DFT results

When intermetallic Mo3W5Cr in #44 is calculated with HISS (remark: doubtful: it includes the strain energy of another functional's geometry), the mixing energy relative to Mo8Cr and W8Cr in the I4/mmm structure is -12.18 meV atom⁻¹.